DFT results

- Al5InSb6 in Cm, no. 8, (11-3)-oriented surface: r²SCAN+rVV10 surface formation energy 0.69 J m⁻²
- Hf4BeB7 in P-6m2, spin-orbit: if heavy: the Boltzmann equation for a metal (r²SCAN, scaled by Ziman's formula, with PBEsol's spin-orbit correction) Ziman resistivity ρe-ph at T = 77 K (r²SCAN plus SOC correction, if any) 0.60 μΩ-cm
- Co3GeSi5 in P3m1, no. 156: PBEsol mass per unit volume 5.62 g/cm3, density of states at the Fermi level 0.34 per eV per atom
- Ba2Sb4Si in I-42d, no. 122, temperature: 300, bands: hse06, carriers: holes, doping: 19: perturbation theory (r²SCAN) ε∞ (AMSET input) 13.7
- CuLiO2 in I41/amd, no. 141: Meep, on r²SCAN+U with the gap of HSE06 extinction ratio of the wire grid at 365 nm 32.2 dB, WGP transmittance at 365 nm 66 %
- ordered InAs0.5P0.5 in I-42d, no. 122, temperature: 300: Boltzmann equation in r²SCAN direction-averaged lattice contribution to the thermal conductivity at 300 K from Boltzmann transport theory at the r2SCAN level 39.06 W m-1 K-1, smallest principal value of the lattice thermal conductivity tensor at 300 K from the Boltzmann transport equation with r²SCAN 38.42 W m-1 K-1, r2SCAN Boltzmann-transport lattice thermal conductivity anisotropy (highest/lowest direction) at 300 K 1.02, r2SCAN average phonon linewidth-to-frequency ratio at 300 K 0.8 %, proportion of κL due to wave-like phonon tunnelling at 300 K (Boltzmann equation, r2SCAN) 0.61 %
- Ti2NbSe in P4/nmm, (001) surface: r2SCAN surface formation energy 0.07 J m⁻²
- Nd2OSb in P4/nmm, no. 129: r2SCAN volume per atom 24.3 Å³ per atom
- GeLi4Pd2Te in P-4m2, no. 115: r²SCAN+rVV10, for the best-conducting or the mean polarisation (remark: above a zero of ε1 at 1.86 eV that is too damped to count) lowest plasmon energy (best-conducting or mean polarization) 14.10 eV
- AlF9Hg3Sn2 in C2/m, no. 12, (10-1)-oriented surface: r2SCAN surface formation energy 0.07 J m⁻²
- cubic antiperovskite Ba3OSn: r²SCAN+rVV10 E_f -1.67 eV/atom
- Zn2Pt2GeO8 in C2/m, temperature: 300: r2SCAN max. principal κL (300 K, BTE, r2SCAN) 33.26 W m-1 K-1, isotopically pure average lattice thermal conductivity at 300 K (r2SCAN, BTE) 25.03 W m-1 K-1, r2SCAN BTE 4ph share of heat-carrying phonon scattering at T = 300 K 7.3 %, Λ50 at 300 K (phonon BTE, r2SCAN) 178.8 nm, lattice contribution to the thermal conductivity along a at 300 K (Boltzmann transport, r2SCAN functional) 33.25 W m-1 K-1, b-axis lattice thermal conductivity at 300 K from the Boltzmann transport equation with r2SCAN 32.78 W m-1 K-1